| crystal | space group | case | theory | result |
|---|---|---|---|---|
| InGaSSe | #156 | -0.75% equibiaxial strain in (0001) | HSE06+D3(BJ) | calculated band gap Eg 1.57 eV |
| La2SeSO6Cl2 | Pm | - | r²SCAN+D3(BJ)-ATM | largest normal-mode wavenumber at the simulation cell's Brillouin-zone center 1005 cm-1; ΔH_mix relative to LaSeO3Cl (P21/m) and LaSO3Cl (P21/m) 0.803 meV per atom |
| V6N | #162 | keeping the Mn6N lattice | DFT (r2SCAN) | mean nearest-neighbour distance 1.853 Å; V-site bond distance averaged over the first neighbor shell 1.853 Å |
| Ca4BiTe2Br | I4/mmm | at 2 GPa | SOGGA11 | min. optical phonon freq. at Γ (imag. as negative) 45.03 cm-1 |
| cadmium silicon diphosphide (CdSiP2) | #33 | - | hybrid DFT (HSE06) | min. optical phonon freq. at Γ (imag. as negative) 60.41 cm-1 |
| CaAuCuSi2 | #119 | keeping the CaNiCuSi2 lattice | DFT (r2SCAN) | basal-plane ρe-ph at 300 K 9.043 μΩ-cm; phonon contribution to the c-axis resistivity at 300 K 6.240 μΩ-cm; e-ph coupling constant 0.228; electronic mean free path ℓ at 300 K 17.49 nm |
| Ti5In | #189 | +1% equibiaxial strain in (0001) | hybrid DFT (HSE06) | cell volume per atom 18.0 Å3/atom |
| MgZnSeS | #1 | - | DFT (r2SCAN) | E_f -1.16 eV/atom |
| Cs4Cu2AuAg | #25 | - | MACE-MPA-0 (machine-learned potential) | E_f 0.09 eV/atom |
| PtAlF6 | C2/m | - | rVV10 | min. optical phonon freq. at Γ (imag. as negative) 79.51 cm-1 |
| GdAgO2 | R-3m | - | SevenNet-0 (machine-learned potential) | cell volume per atom 17.7 Å3/atom |
| TaInF6 | #225 | - | DFT (PBEsol) | K0 16 GPa |